## K5AuSb2 (space group R-3m)
PBEsol results
lowest optical phonon frequency at Γ (imaginary shown as negative): 36.14 cm⁻¹

## SrPd2SnP (space group I4mm)
AM05 results
cell volume per atom: 20.1 Å3/atom

## Zr2N (space group P4_2/mnm)
PBEsol results
DOS within ~0.2 eV of EF: 0.506 states/eV per atom
GH: 85.38 GPa
polycrystalline Young's modulus (Hill): 222.5 GPa
elastic constant C11: 244.1 GPa
elastic constant C12: 201.2 GPa
elastic constant C13: 106.3 GPa

## HfZr5N6 (space group P-6m2)
PBEsol results
electron-phonon resistivity at 300 K: 15.1 μΩ cm

## TiMo3Si2C6 (space group P3m1), -1.5% strain applied along the [0001] axis
r2SCAN results
average transverse strain: 0.485 %

## Au2CuAl (space group P4/mmm)
LDA results
lowest optical phonon frequency at Γ (imaginary shown as negative): 34.28 cm⁻¹

## GaPS2TeSe (space group P1), at the lattice parameters of AlPS2TeSe
PBEsol results
total (electronic + ionic) dielectric constant: 11.8

## LuScAs2O8 (space group I-4m2)
PBEsol results
lowest optical phonon frequency at Γ (imaginary shown as negative): 84.20 cm⁻¹
average high-frequency dielectric constant: 3.972
direction-averaged n(0): 1.993
optical birefringence (extraordinary minus ordinary): 0.159